DFT results

With r2SCAN+rVV10 shifted to the HSE06 gap, we obtain for Cs<sub>2</sub>CuBr<sub>3</sub> (#15) a refractive index at 589 nm (at 17° from a) of 1.73, a refractive index at 589 nm (at 41° from c) of 1.80 and a refractive index at 589 nm (along b) of 1.81. Calculations on Mg<sub>4</sub>PtCu (#97) with DFT (r2SCAN) yield a states at the Fermi level of 0.36 per eV per atom. With r2SCAN+rVV10, we obtain for C<sub>16</sub>H<sub>9</sub>NO<sub>2</sub>S (#2) an electrons per atom (filled shells, C 2p) of 2.7, a band centre from the valence band top (filled shells, C 2p) of -5.15 eV, an electrons per atom (filled shells, H 1s) of 0.7, a band centre from the valence band top (filled shells, H 1s) of -5.92 eV, an electrons per atom (filled shells, O 2p) of 4.4 and a band centre from the valence band top (filled shells, O 2p) of -4.44 eV. Calculations on Cs<sub>3</sub>VO(CO<sub>3</sub>)(O<sub>2</sub>)<sub>2</sub> (#8) with DFT (r2SCAN) yield a gap slope with pressure of 25.2 meV/GPa, a calculated gap slope with log volume of -0.64 eV, a calculated least direct gap slope with log volume of -0.73 eV and a hydrostatic bulk modulus of 25.4 GPa.